Simulation summary

wurtzite GaN in P63mc, hexagonal, point defect Nb_Ga, charge +1, spin 1/2, about C1 symmetry by hybrid DFT (HSE06) -> total spin population on the Ga atoms 0.09 electrons, total spin population on the N atoms 0.16 electrons, total spin population on the Nb atoms 0.75 electrons